{"compound": "amorphous mixed oxide of indium, gallium and zinc in the atomic proportions 2:1:3", "system": "O atom (bonded to 2 In, 1 Ga and 1 Zn; to 1 In, 1 Ga and 1 Zn without the defect; 2.88 Å from the defect) at interstitial H (charge -1; as a hydroxyl; nearest metals Zn at 2.5 Å, Zn at 2.6 Å, Zn at 2.6 Å, Ga at 2.7 Å and In at 2.7 Å)", "method": "LAK on r2SCAN geometries", "remark": "such values missed their lab check; a learned potential made the glass; it may ionize in a larger cell; metals trap two of the electrons, and in HSE06 such forms are almost never as stable as charge +1", "¹⁷O NMR quadrupolar coupling parameter C_Q [MHz]": -3.85}
{"compound": "amorphous mixed oxide of indium, gallium and zinc in the atomic proportions 1:1:2", "system": "O atom (bonded to 1 In, 1 Ga and 2 Zn; 3.28 Å from the defect) at an O vacancy with one H 2.1 Å away (charge -1; as H on metal; the missing O was bonded to 1 Ga and 3 Zn; the metals nearest to the vacant site are Ga at 1.5 Å, Zn at 1.7 Å, Zn at 1.8 Å, Zn at 2.0 Å and Zn at 3.3 Å)", "method": "r2SCAN", "remark": "such values missed their lab check; a learned potential made the glass; it may ionize in a larger cell; metals trap two of the electrons, and in HSE06 such forms are almost never as stable as charge +1", "¹⁷O NMR quadrupolar coupling parameter C_Q [MHz]": 2.64, "EFG tensor asymmetry": 0.25}